Calculated properties

HISS predicts that palladium telluride (Pd2Te) in #194 has a DOS near EF (about ±0.2 eV) of 0.491 states/eV per atom.
optB88-vdW predicts that AsC2GaMo4 in #187 has a DOS near EF (about ±0.2 eV) of 0.633 states/eV per atom.
DFT (r2SCAN) gives Al2B3P4N in R3m a DOS near EF (about ±0.2 eV) of 0.052 states/eV per atom.
DFT (r2SCAN) gives MgLa2Y in P4mm (+0.8% biaxial strain in the (001) plane) a DOS near EF (about ±0.2 eV) of 1.272 states/eV per atom, a mean carrier speed at the Fermi energy of 2.873 10⁵ m/s, a ΔE vs. the undeformed cell of 0.303 meV per atom and a half-trace of the in-plane stress tensor (compression negative) of 0.222 GPa.
r2SCAN+rVV10 predicts that 1T-Se2Ta (+2% uniaxial strain parallel to [1-100]) has a DOS near EF (about ±0.2 eV) of 0.542 states/eV per atom, a mean carrier speed at the Fermi energy of 5.083 10⁵ m/s, a ΔE vs. the undeformed cell of 3.620 meV per atom and an axial stress under uniaxial loading (tensile positive) of 2.465 GPa.
DFT (PBEsol) gives the Pt-Ir-Ag compound Pt2IrAg in #47 a DOS near EF (about ±0.2 eV) of 1.275 states/eV per atom, a mean carrier speed at the Fermi energy of 2.646 10⁵ m/s, a VRH shear modulus G of 85.01 GPa, a Hill-averaged Young's modulus of 229.1 GPa, an isotropically averaged Drude plasma energy of 5.225 eV and an orientationally averaged ρλ figure of merit of 7.627 10⁻¹⁶ Ω m².
hybrid DFT (HSE06) gives HfTiWSi6 in P2 a DOS near EF (about ±0.2 eV) of 0.198 states/eV per atom.
hybrid DFT (HSE06) gives the Ca-Zn-Ga compound Ca2ZnGa in #225 a DOS near EF (about ±0.2 eV) of 0.450 states/eV per atom and a mean carrier speed at the Fermi energy of 8.493 10⁵ m/s.
DFT (LDA) gives silver aluminum telluride (AgAlTe2) in #31 a DOS near EF (about ±0.2 eV) of 0.035 states/eV per atom.
DFT (LDA) gives the W-Ru-Rh-Pt compound WRuRhPt in #47 a DOS near EF (about ±0.2 eV) of 0.824 states/eV per atom and a mean carrier speed at the Fermi energy of 3.758 10⁵ m/s.
hybrid DFT (HSE06) gives NiAgIn in Imma a DOS near EF (about ±0.2 eV) of 0.317 states/eV per atom.
DFT (LDA) predicts that Nb3Se2Te4 in #156 (external pressure of 2 GPa) has a DOS near EF (about ±0.2 eV) of 0.963 states/eV per atom.